Computed values

[PBE+D3(BJ)] ordered GaTe0.5Se0.5 (space group P-6m2), uniaxially strained by -3% along [1-100], zero transverse strain: hole effective mass (harmonic mean over directions) = 0.127 m₀, strain energy Es = 6.413 meV/atom, uniaxial stress σ (positive in tension) = -2.586 GPa